[r2SCAN] As3F10Rb [Cm]: formation energy = -2.38 eV/atom
[PBE] BiILu2O4 [P4/nmm]: formation energy = -2.44 eV/atom